formula & space group & system & experiment & functional & remark & result \\
\hline
Hf2ZrS3Se3 & P3m1 & neutral Hf-on-Zr antisite, 36-atom cell, from the pure elements & - & optB88-vdW & doubtful: it includes the strain energy of another functional's geometry & formation energy E_f -0.12 eV \\
Ge3STe2 & Cm & (010) surface, 6.1 Å film & - & HSE06 hybrid DFT & - & theoretical lowest direct bandgap 1.012 eV \\
K4SeTe & No. 166 & (11-20) face, thickness t = 11.1 Å & - & DFT (PBEsol) & - & theoretical lowest direct bandgap 1.888 eV \\
Hf3S5Te5Zr2 & No. 156 & - & - & PBE+D3(BJ) & - & enthalpy of formation -1.25 eV/atom \\
cassiterite (O2Sn) & - & (100) face, thickness t = 4.8 Å & O2Sn (P42/mnm): electron affinity 4.8 eV & DFT (PBEsol) & - & CBM depth below vacuum 6.19 eV \\
fcc La & No. 225 & - & bulk modulus 24.8 GPa (fcc) & DFT-LDA & - & bulk modulus 30 GPa \\
NbMoC2 & P-3m1 & - & - & DFT (PBEsol) & - & mean density of states in a window of roughly ±0.4 eV centred on E_F 0.585 states/eV per atom \\
galena (PbS) & No. 225 & (001) face, thickness t = 15.0 Å & PbS (Fm-3m): electron affinity 4.6 eV (300 K) & r2SCAN meta-GGA & - & CBM depth below vacuum 3.35 eV \\
NiPtW & No. 44 & (100) face, thickness t = 5.4 Å & - & DFT (PBE) & doubtful: it includes the strain energy of another functional's geometry & surface energy 2.67 J m-2 \\
CdCl2 & No. 115 & - & - & r2SCAN+rVV10 & - & CBM effective mass 0.35 m₀ \\
Cr2N3Zr & No. 69 & - & - & DFT (PBEsol) & - & lattice parameter a 4.325 Å; lattice parameter b 4.334 Å; cell parameter along the c axis 12.59 Å \\
As5In6P & No. 8 & neutral P antisite on the As site (site 4 of 5), 36-atom supercell, elemental reference states & - & DFT-LDA & doubtful: it includes the strain energy of another functional's geometry & formation energy E_f 0.07 eV \\
AlB2N3 & No. 119 & (100) face, thickness t = 6.8 Å & - & DFT (PBEsol) & - & valence band maximum below the vacuum level 5.38 eV \\
Ga3Na2 & No. 139 & - & - & DFT-LDA & - & enthalpy of formation -0.11 eV/atom \\
WMo2Ni2 & C2/m & - & - & DFT (PBE) & - & average volume per atom 13.9 Å³ per atom \\
O2Ti-II & No. 60 & (100) face, thickness t = 4.6 Å & - & DFT (PBE) & - & average nearest-neighbor distance 1.796 Å; extent of the slab's atomic coordinates along the surface normal 4.362 Å; closest atom–atom distance 1.783 Å \\